First-principles data

[r²SCAN] Ca3HfZr2N6 (#12): bulk modulus B_0 = 177 GPa
[r²SCAN] TlCu3S3 (Pm-3n): Tl 6s PDOS per atom integrated over occupied states = 2.0, occupied Tl 6s band center relative to the Fermi level = -4.98 eV, Tl 6p PDOS per atom integrated over occupied states = 0.9, Cu 3d PDOS per atom integrated over occupied states = 9.6, occupied Cu 3d band center relative to the Fermi level = -2.51 eV, S 3p PDOS per atom integrated over occupied states = 4.8
[r2SCAN+U] BaCrF6 (#12): hole effective mass along b = 4.8 m₀, m_h at 23° to [100] = 6.4 m₀, hole mass 23° off the ab-plane normal = 13 m₀
[r²SCAN] ScRhAl (#74): mean net atomic charge of Sc from Bader analysis = 1.53 e, mean net atomic charge of Rh from Bader analysis = -2.52 e, mean net atomic charge of Al from Bader analysis = 0.99 e
[r²SCAN] Ca2Pt3Ge2 (#12): PDOS(E_F) of calcium 3d orbitals per eV per atom of Ca = 0.25, PDOS(E_F) of platinum 5d orbitals per eV per atom of Pt = 0.26, PDOS(E_F) of germanium 4s orbitals per eV per atom of Ge = 0.032, PDOS(E_F) of germanium 4p orbitals per eV per atom of Ge = 0.45
[r²SCAN] InSn5 (#2): energy width ΔE of the hyperbolic window = 0.00 eV, mean interband ε″ (800–2500 nm) = 39
[r²SCAN] BaSr4Au (C2/c): distance between the nearest strontium and gold atoms = 3.11 Å, distance between the nearest barium and strontium atoms = 4.38 Å
[r2SCAN+rVV10] Y4GeSb2Te (#10): volume-normalized absorption cross section of a small nanosphere in water (400–700 nm) = 14 μm²/μm³, volume-normalized absorption cross section of a small nanosphere in water (700–1350 nm) = 5.9 μm²/μm³
[r2SCAN+U] FeTi(PO4)2 (#1): single-crystal elastic constant C44 = 52.0 GPa, single-crystal elastic constant C55 = 46.7 GPa, single-crystal elastic constant C66 = 46.0 GPa, single-crystal elastic constant C14 = 7.2 GPa, single-crystal elastic constant C15 = -3.0 GPa, single-crystal elastic constant C16 = 0.8 GPa
[r²SCAN] Ag5Au3S4 (#1): Pugh's ductility index (B/G) = 5.55, longitudinal sound velocity = 2.74 km s⁻¹, transverse speed of sound = 1.04 km s⁻¹, average speed of sound = 1.18 km s⁻¹, Debye characteristic temperature = 128 K, κ_min = 0.35 W m⁻¹ K⁻¹
[r²SCAN] CaAg7Al5 (#44): DOS at the Fermi level = 0.29 per eV per atom
[r2SCAN+rVV10 shifted to the HSE06 gap] Tl2CaTa2O7 (C2/m): static index of refraction (electronic only) = 2.26, optical permittivity ε_opt = 5.10, n(589 nm) = 2.34, long-wavelength refractive-index anisotropy = 0.100, birefringence at 589 nm = 0.117, Abbe number (ν_d) = 20